Calculated properties

r2SCAN meta-GGA run on orthorhombic Ag4Bi2O5 (space group Pnna, no. 52) finished: static permittivity = 15
r2SCAN meta-GGA run on monoclinic Sr2Pt3O8 (space group C2/m, no. 12) finished: static permittivity = 9
r2SCAN meta-GGA run on cubic TiMnCoSi (space group F-43m, no. 216) finished: static permittivity = 53
r2SCAN meta-GGA run on durangite (NaAl(AsO4)F) finished: static permittivity = 7
r2SCAN meta-GGA run on hexagonal RbPbIO6 (space group P6_322, no. 182) finished: static permittivity = 8
r2SCAN meta-GGA run on rhombohedral Ba2CaC6O6N6 (space group R-3, no. 148) finished: static permittivity = 8
r2SCAN meta-GGA run on CaAl2As2 (space group R-3m) finished: static permittivity = 15
r2SCAN meta-GGA run on orthorhombic Li3NbO4 (space group Pmn2_1, no. 31) finished: static permittivity = 7; vs experiment: Li3NbO4 (phase not stated): static permittivity 15.8 (ceramic, at microwave frequency, sintered at 930 °C for 2 h)
r2SCAN+U+rVV10 and HSE06 run on Cs3CoCl5 (space group I4/mcm) finished: static permittivity = 6
r2SCAN meta-GGA run on rhombohedral NaCu3Te2 (space group R-3m, no. 166) finished: static permittivity = 22
r2SCAN+rVV10 and HSE06 run on monoclinic Cu(OH)F (space group P2_1/c, no. 14) finished: static permittivity = 6
r2SCAN meta-GGA run on Mg2AlSbO6 (space group R3) finished: static permittivity = 10
r2SCAN and PBEsol+U run on monoclinic BiGaCr2S6 (space group P2_1/m, no. 11) finished: static permittivity = 17
r2SCAN meta-GGA run on monoclinic K6Si2O7 (space group P2_1/c, no. 14) finished: static permittivity = 7
r2SCAN meta-GGA run on hexagonal Hg4OF6 (space group P6_3mc, no. 186) finished: static permittivity = 16
r2SCAN+U and HSE06 run on Li6CoCl8 (space group Fm-3m) finished: static permittivity = 10